Cd2NF (R-3m), (11-20) surface, 5.2 Å film; GGA-PBEsol; density of states N(E) averaged over approximately EF ± 0.2 eV 0.482 states/eV per atom
monoclinic Hg9Zn9P2S16 (Cm, monoclinic), far pair; CHGNet 0.3.0+D3(BJ) (machine-learned potential); binding energy Eb of the defect pair (negative for attraction) 0.102 eV